{"formula": "MgZnCd2S2Se2", "sg": "Pm", "xc": "DFT (PBEsol)", "longitudinal wave velocity of the polycrystalline aggregate [km/s]": 4.250, "polycrystalline shear wave velocity [km/s]": 2.033, "Debye characteristic temperature from elastic data [K]": 234.9}
{"formula": "MgCu2Zn", "sg": "#123", "xc": "DFT (PBEsol)", "remark": "doubtful", "⟨v_F⟩ [10⁵ m/s]": 11.65}
{"formula": "Sc3ZrTi2Co6", "sg": "#65", "xc": "PET-OMat-S (machine-learned potential)", "isotropic shear modulus μ (Hill approximation) [GPa]": 51.61, "VRH Young's modulus [GPa]": 135.9, "largest normal-mode wavenumber at the simulation cell's Brillouin-zone center [cm-1]": 292.4, "alloy formation enthalpy from the P4/mmm parent compounds ScTiCo2 and ScZrCo2 [meV/atom]": 10.10, "Poisson's ratio ν_H in the Hill approximation": 0.316, "longitudinal wave velocity of the polycrystalline aggregate [km/s]": 5.519}
{"formula": "MgS (magnesium sulfide)", "sg": "#160", "xc": "r2SCAN meta-GGA", "softest optical mode frequency at q = 0 (negative if unstable) [cm-1]": 37.92, "mean κ_lat (T = 300 K) [W m-1 K-1]": 29.05, "lattice contribution to the thermal conductivity normal to the c axis at 300 K [W m-1 K-1]": 30.80, "phonon thermal conductivity along the c-axis at 300 K [W m-1 K-1]": 25.55, "lattice thermal conductivity (κ_xx + κ_yy + κ_zz)/3 at 300 K with one isotope per element [W m-1 K-1]": 30.73}
{"formula": "SrZnPd4", "sg": "#65", "xc": "HSE06 hybrid DFT", "mean atomic volume [Å³/atom]": 18.5}
{"formula": "LaRuNAs", "sg": "#129", "xc": "HSE06 hybrid DFT", "compression modulus [GPa]": 162}
{"formula": "Pb4Zn2S3Se3", "sg": "#156", "xc": "r2SCAN meta-GGA", "remark": "without LO-TO splitting", "highest phonon wavenumber at q = 0 (without LO–TO splitting) [cm-1]": 290}
{"formula": "KTlPb2Br6", "sg": "#146", "xc": "r2SCAN meta-GGA", "calculated energy band gap [eV]": 2.91}